DFT results

We ran r²SCAN on YScCF₂ (P3m1) (remark: without LO-TO splitting) and found that its highest zone-center phonon is 585 cm-1.
When Ni₂Mn₃O₈ (C2/m) is calculated with r2SCAN+U (remark: without LO-TO splitting), the highest zone-center phonon is 717 cm-1.
We ran r²SCAN on Ag2InGaS4 (I-4) (remark: without LO-TO splitting) and found that its highest zone-center phonon is 343 cm-1.
We ran r²SCAN on CaTi₂SnO₆ (Amm2) (remark: without LO-TO splitting) and found that its highest zone-center phonon is 836 cm-1.
We ran r2SCAN+U on cubic MnZrF₆ (Fm3̄m) (remark: has imaginary modes; without LO-TO splitting) and found that its highest zone-center phonon is 642 cm-1.
When LaCrSe₃ (Pnma) is calculated with r²SCAN (remark: without LO-TO splitting), the highest zone-center phonon is 281 cm-1.
We ran r²SCAN on L10 VRh (remark: has imaginary modes; without LO-TO splitting) and found that its highest zone-center phonon is 255 cm-1.
We ran r2SCAN+U on Y₃CoO₆ (Cmc2₁) (remark: without LO-TO splitting) and found that its highest zone-center phonon is 650 cm-1.
We ran r2SCAN+U on Bi₃FeO₇ (P2₁) (remark: without LO-TO splitting) and found that its highest zone-center phonon is 635 cm-1.
When Yb₄Mg₃H₁₄ (P6̄2m) is calculated with r²SCAN (remark: has imaginary modes; without LO-TO splitting), the highest zone-center phonon is 1568 cm-1.
When MnFeF₄ (Pnc2) is calculated with r2SCAN+U (remark: has imaginary modes; without LO-TO splitting), the highest zone-center phonon is 483 cm-1.
We ran r2SCAN+U on stibivanite-2M (VSb₂O₅) (remark: without LO-TO splitting) and found that its highest zone-center phonon is 1015 cm-1.
We ran r2SCAN+rVV10 on KGd2CuSe4 (Cmcm) (remark: without LO-TO splitting) and found that its highest zone-center phonon is 211 cm-1.
When Sr₄Bi₆O₁₉ (I23) is calculated with r²SCAN (remark: without LO-TO splitting), the highest zone-center phonon is 657 cm-1.
We ran r²SCAN on Sc8Te (P-62m) (remark: without LO-TO splitting) and found that its highest zone-center phonon is 250 cm-1.
When Mg₃N₂ (R3̄c) is calculated with r²SCAN (remark: without LO-TO splitting), the highest zone-center phonon is 565 cm-1.